First-principles data

crystal  symmetry  case  method  remark  average electron effective mass [m0]
ZnPb3STe3  R3m, rhombohedral  on the lattice of Cd3ZnSTe3  HSE06  doubtful: a control may not isolate what it is meant to, or may not be quite as described  0.40
ZnCd6MgS8  P-42m, tetragonal  -  PBEsol  -  0.15
FeAgBr2I2  C2, monoclinic  -  r2SCAN  -  4.23
ZnAs2Te  R3m, rhombohedral  +0.5% biaxial strain in the (0001) plane  rev-vdW-DF2  -  0.20
HfPbSiO5  C2/c, monoclinic  +0.75% biaxial strain in the (100) plane  HSE06  doubtful  1.34
vacancy-ordered double perovskite cesium tellurium bromide  -  -0.75% uniaxial strain along [001]  PBEsol  -  0.39
CuFeBr2I2  P1  -  PBEsol  -  3.92
Mg2Zn3S4Te  R3m  -  TASK  -  0.27